According to PBEsol on r2SCAN+rVV10 geometries, Ba-substituted perovskite SrTiO3 (4 Ba on Sr sites per 8 formula units) (one quasi-random cell, (001) film clamped to the lattice of LaNiO3, space group P42mc, pseudocubic axes a ≤ b) (remark: this method missed its lab check; functionals give different forms of the perovskite cell; for one orientation of the dopants) has an optical permittivity along a of 5.96, an optical permittivity along b of 5.96 and an optical permittivity along c of 5.00. At the r2SCAN+rVV10 level, Zn-substituted perovskite SrTiO3 (1 Zn on Sr sites per 4 formula units) (stress-free, space group Pm, pseudocubic axes a ≤ b ≤ c) (remark: not checked against measurements; from finite fields, so perhaps 2-3% low) shows an optical permittivity along a of 5.52, an optical permittivity along b of 5.29 and an optical permittivity along c of 4.87. At the DFT-PBEsol level, anatase TiO2 ((112) film at -0.5% biaxial strain, space group C2/c, the ideal anatase cell's axes a ≤ b) (remark: the same calculation in PBEsol on the r2SCAN+rVV10 structure missed its lab check) shows an optical permittivity along a of 6.86, an optical permittivity along b of 6.86 and an optical permittivity along c of 6.27. According to DFT-PBEsol, a B1-MgO/B1-BeO (110) superlattice (5 and 1 cation planes in turn, stress-free, space group Pm, pseudocubic axes a ≤ b) (remark: the same calculation in PBEsol on the r2SCAN+rVV10 structure missed its lab check) has an optical permittivity along a of 3.17, an optical permittivity along b of 3.17 and an optical permittivity along c of 3.17. At the PBEsol on r2SCAN+rVV10 geometries level, perovskite-type SrTiO3 in which yttrium replaces 6 of the strontium atoms and aluminum replaces 6 of the titanium atoms in 8 formula units (one quasi-random supercell, stress: none, space group: Pm, pseudocubic axes: a ≤ b ≤ c) (remark: this method missed its lab check) shows an optical permittivity along a of 4.65, an optical permittivity along b of 4.70 and an optical permittivity along c of 4.58. At the DFT-PBEsol level, rutile-structured TiO2 with Ti-site C substitution (1 in 8 f.u.) (stress-free, space group Cm, the ideal rutile cell's axes a ≤ b) (remark: the same calculation in PBEsol on the r2SCAN+rVV10 structure missed its lab check) shows an optical permittivity along a of 5.84, an optical permittivity along b of 6.02 and an optical permittivity along c of 7.34. According to DFT-PBEsol, the anatase polymorph of TiO2 with 1 Ga and 1 V incorporated substitutionally at Ti sites for every 8 formula units (lowest in energy of the arrangements tried, relaxed to σij = 0, P-42m space group, indexed on the ideal anatase cell with a ≤ b) (remark: the same calculation in PBEsol on the r2SCAN+rVV10 structure missed its lab check) has an optical permittivity along a of 6.85, an optical permittivity along b of 6.85 and an optical permittivity along c of 6.49. According to PBEsol on r2SCAN+rVV10 geometries, the perovskite compound CaTiO3 ((001) film clamped to the lattice of SrRuO3, space group Pmn21, pseudocubic axes a ≤ b) (remark: this method missed its lab check) has an optical permittivity along a of 5.64, an optical permittivity along b of 5.64 and an optical permittivity along c of 6.02. According to PBEsol on r2SCAN+rVV10 geometries, perovskite SrTiO3 with 1 Y for Ti and 1 F for O in 8 formula units (lowest arrangement found, stress-free, space group P1, pseudocubic axes a ≤ b ≤ c) (remark: this method missed its lab check) has an optical permittivity along a of 5.49, an optical permittivity along b of 5.44 and an optical permittivity along c of 5.19. At the DFT-PBEsol level, perovskite SrHfO3 with 1 substitutional Y_Hf and 1 interstitial H in 8 formula units (lowest-energy config. found, stress = 0, SG P1, pseudocubic a ≤ b ≤ c) (remark: the same calculation in PBEsol on the r2SCAN+rVV10 structure missed its lab check) shows an optical permittivity along a of 4.37, an optical permittivity along b of 4.29 and an optical permittivity along c of 4.38. According to PBEsol on r2SCAN+rVV10 geometries, a (100)-oriented TiO2/HfO2 superlattice in the rutile structure (alternating slabs of 3 and 1 cation planes, no applied stress, P2, directions indexed on the ideal rutile cell) (remark: this method missed its lab check) has an optical permittivity along a of 6.48, an optical permittivity along b of 6.56 and an optical permittivity along c of 7.35. At the DFT-PBEsol level, an anatase cell of 8 TiO2 units in which vanadium replaces 2 of the titanium atoms and nitrogen replaces 2 of the oxygen atoms (most stable configuration found, fully relaxed cell, P21 symmetry, ideal anatase axes with a ≤ b) (remark: the same calculation in PBEsol on the r2SCAN+rVV10 structure missed its lab check) shows an optical permittivity along a of 7.46, an optical permittivity along b of 7.46 and an optical permittivity along c of 6.88. According to DFT (LDA), the perovskite compound CdZrO3 (R3c, cell relaxed at zero pressure, pseudocubic frame with a ≤ b ≤ c) (remark: the same calculation in PBEsol on the r2SCAN+rVV10 structure missed its lab check) has an optical permittivity along a of 5.19, an optical permittivity along b of 5.19 and an optical permittivity along c of 5.19. At the PBEsol on r2SCAN+rVV10 geometries level, Ce-substituted perovskite SrTiO3 (1 Ce on Ti sites per 4 formula units) (stress-free, space group P1, pseudocubic axes a ≤ b ≤ c) (remark: this method missed its lab check) shows an optical permittivity along a of 5.63, an optical permittivity along b of 5.62 and an optical permittivity along c of 5.30. At the DFT-PBEsol level, Al-doped rutile TiO2 with 2 Al replacing Ti and 1 O vacancy per 16 formula units ((101) film strained to lattice-match RuO2, minimum-energy configuration among those sampled, P1 space group, ideal rutile coordinate system) (remark: the same calculation in PBEsol on the r2SCAN+rVV10 structure missed its lab check; the rutile cell can't hold a distortion that may lower it; for one orientation of the dopants) shows an optical permittivity along a of 6.35, an optical permittivity along b of 6.17 and an optical permittivity along c of 7.64. According to PBEsol on r2SCAN+rVV10 geometries, rutile TiO2 ((001) film coherently strained to SnO2, space group I-4, ideal rutile axes with a ≤ b) (remark: this method missed its lab check) has an optical permittivity along a of 6.42, an optical permittivity along b of 6.42 and an optical permittivity along c of 8.38.